Calculated properties

Compound	Method	Result
trigonal Se(10-10) covered by cubic GaAs(110)	r2SCAN+rVV10	work of separation W_sep 0.381 J m⁻²; shortest interatomic distance across the interface 2.42 Å; interface dipole barrier 0.0851 eV
I4/mmm In(110) on P63/mmc AuSn(10-11), fit 3	r2SCAN+rVV10	work of separation W_sep 1.46 J m⁻²; shortest interatomic distance across the interface 2.74 Å; contact potential difference Φ(In) − Φ(AuSn) -0.520 eV
rhombohedral Sr2NI(0001) deposited on cubic GaAs(111)B	r2SCAN+rVV10 with HSE06 band edges	ΔE_v (Sr2NI relative to GaAs) -1.11 eV; ΔE_c (Sr2NI relative to GaAs) 0.381 eV
orthorhombic GeS(001) covered by tetragonal CuGaS2(110)	r2SCAN+rVV10	work of separation W_sep 0.459 J m⁻²; shortest interatomic distance across the interface 2.44 Å; interface dipole barrier 0.750 eV